DFT results

Within r2SCAN, TlPr3O6 [Cmc21] is found to have a least Grüneisen parameter of a zone-centre line above 50 cm⁻¹ of -0.22, a highest zone-centre line's Grüneisen parameter of 1.20, a highest zone-centre line's slope with pressure of 5.50 cm⁻¹ per GPa, a highest vibration at Γ, without the longitudinal shift of 563 cm⁻¹, a slope with pressure of the highest Raman-active line of 5.50 cm⁻¹ per GPa and a bulk modulus under hydrostatic pressure of 123 GPa.